{"compound": "amorphous Ga-Zn oxide (Ga:Zn = 1:1)", "system": "O atom (bonded to 3 Zn; 2.51 Å from the defect) at an O vacancy holding one H (charge -1; as H on metal; the missing O was bonded to 2 Ga and 1 Zn; nearest metals Ga at 1.7 Å, Ga at 2.0 Å, Zn at 2.2 Å, Ga at 3.6 Å and Ga at 3.6 Å)", "method": "r2SCAN meta-GGA", "remark": "such values missed their lab check; a learned potential made the glass; metals trap two of the electrons", "¹⁷O quadrupolar coupling constant C_Q [MHz]": 3.62, "quadrupolar asymmetry parameter η_Q": 0.58}
{"compound": "baddeleyite (zirconium dioxide)", "system": "zirconium-site palladium, M_tot = 1 μ_B at q = -1, M_tot = 0 μ_B at q = -2, metastable state at q = -2", "method": "r2SCAN meta-GGA", "remark": "a lower electronic state was found; this method missed its lab check", "E(-/2-) - E_VBM [eV]": 2.69, "E_CBM - E(-/2-) [eV]": 1.46}
{"compound": "the gas-phase dissociation Nb(SiMe3)Cl4 → NbCl4 + SiMe3", "method": "r²SCAN-D4//ωB97X-D3(BJ)", "remark": "not checked against measurements", "BDE(0 K) [eV]": 1.54}
{"compound": "rearranged form of bare monoclinic HfO2(001), then modified (O replaced by 2 Br: 2.8 per nm²)", "system": "recoil ejection of HfBr from the surface, kick along the outward normal to the group HfBr as a whole, which has 3 Hf-O and 1 Hf-Br bonds to the surface and whose Hf lies 2.47 Å below the highest atom, 1.06 nm² cell at 0 K", "method": "r2SCAN meta-GGA", "average Bader charge on the bonded O neighbours prior to recoil [e]": -1.26}
{"compound": "amorphous In-Ga-Zn oxide (In:Ga:Zn = 10:1:1)", "system": "In atom (bonded to 5 O; 3.95 Å from the defect) (the higher in shift of 2 such) at an O vacancy (charge +2; the missing O was bonded to 4 In; nearest metals In at 2.1 Å, In at 2.4 Å, In at 2.4 Å, In at 2.7 Å and In at 3.6 Å)", "method": "r2SCAN meta-GGA", "remark": "not checked against measurements; a learned potential made the glass; without the cell's charged background, about 0.2 eV higher per unit of positive charge; with the core hole its sign may differ", "initial-state chemical shift of the In 1s binding energy from its mean in the defect-free film [eV]": 0.17, "initial-state chemical shift of the In 1s XPS binding energy from the same atom's defect-free value [eV]": 0.22}
{"compound": "dried amorphous SiO₂ surface with strained, exposed Si and a free OH density of 1.4 nm⁻²", "system": "Si atom (bonded to 2 H and 2 N) of intact adsorbed SiH2(NHtBu)2, adsorbed at a surface density of 0.69 × 10¹⁴ per cm²", "method": "r²SCAN+rVV10", "remark": "one small patch, and a learned potential made the glass; the surface is metastable, as it has a lower form", "interatomic distance between bonded Si and H atoms [Å]": 1.47, "shortest Si–N bond length [Å]": 1.72, "d_max(Si–N) [Å]": 1.86, "height relative to the topmost heavy atom of the surface before adsorption [Å]": 0.7}
{"compound": "aqueous cleavage of the B-N bond of B(NH₂)₂-NHB(NH₂)₂ (a cluster model of boron nitride) by water, assisted by H₃PO₄", "system": "3 added explicit waters, c(etchant) = 1 mol/L, associative path instead of the lowest path located", "method": "ωB97M-V/C-PCM//B3LYP-D4", "remark": "this method missed its lab check", "overall free-energy barrier ΔG‡ (25 °C, largest climb from the reactants or any earlier minimum) [kJ mol⁻¹]": 73.2}
{"compound": "reaction Ru(Me-amd)2(CO)2* → Ru(Me-amd)2(CO)* + CO* on Ru(10-15) precovered with 5.9 Si per nm²", "system": "1.69 nm² cell, Me-amd: N,N'-dimethylacetamidinate", "method": "r²SCAN+rVV10//rev-vdW-DF2", "remark": "the same calculation in rev-vdW-DF2 missed its lab check on clean surfaces' barriers; no saddle, as the path falls straight to the products", "maximum energy along the proposed reaction path, relative to the gas-phase reactant [eV]": -3.13}
{"compound": "amorphous oxide of Ga and Zn in the atomic ratio 1:2", "system": "H atom (neighbours Ga at 1.56 Å (which has 3 O); nearest O at 2.47 and 2.56 Å) at an O vacancy with one H 3.8 Å away (charge -1; as H on metal; the missing O was bonded to 2 Ga and 1 Zn; the metals nearest to the vacant site are Zn at 1.7 Å, Ga at 1.8 Å, Zn at 2.1 Å, Zn at 2.4 Å and Zn at 2.8 Å)", "method": "HSE06 on r²SCAN geometries", "remark": "such values missed their lab check, which had only other elements; a learned potential made the glass; metals trap two of the electrons, and in HSE06 such forms are almost never as stable as charge +1", "electric quadrupole coupling constant C_Q of the ²H nucleus [MHz]": 0.080, "quadrupolar asymmetry parameter η_Q": 0.06}
{"compound": "amorphous In₂O₃", "system": "In atom (bonded to 5 O; 2.94 Å from the defect) at interstitial H (charge -1; as a hydroxyl; nearest metals In at 2.4 Å, In at 2.5 Å, In at 2.7 Å, In at 2.9 Å and In at 2.9 Å)", "method": "r2SCAN meta-GGA", "remark": "such values missed their lab check, which had only other elements; a learned potential made the glass; it may ionize in a larger cell; metals trap two of the electrons, and in HSE06 such forms are almost never as stable as charge +1; includes a lasting rearrangement of the glass", "¹¹⁵In nuclear quadrupole coupling constant (C_Q) [MHz]": 265, "quadrupolar asymmetry parameter η_Q": 0.78}
{"compound": "amorphous oxide of In and Ga in the atomic ratio 1:2", "system": "Ga atom (neighbours O at 1.87, 1.92, 2.13 and 2.18 Å; H at 1.55 Å; nearest metal Ga at 2.87 Å; 1.55 Å from the defect) at an O vacancy holding one H (charge +1; as H on metal; the missing O was bonded to 2 In and 1 Ga; nearest metals Ga at 1.9 Å, In at 2.7 Å, Ga at 3.0 Å, Ga at 3.2 Å and In at 3.2 Å)", "method": "LAK ΔSCF on r²SCAN geometries", "remark": "not checked against measurements; a learned potential made the glass; without the cell's charged background, about 0.2 eV higher per unit of positive charge", "Ga 2p XPS binding energy shift vs. the mean over Ga atoms in the defect-free film [eV]": 0.16}
{"compound": "Al-site-doped AlP (F-43m) with 3.8×10²⁰ Mg atoms per cm³ (1.56% of that sublattice)", "system": "periodically repeated neutral dopants, lattice constants fixed at the undoped r2SCAN values, no SOC", "method": "TASK on r²SCAN geometries", "remark": "not checked against measurements", "E_VBM − E_F (pristine host, rigid bands, equal hole concentration) [eV]": 0.082, "DOS at the Fermi level in the rigid-band approximation (undoped host, same hole density) [per eV per cm³]": 6.8e+21}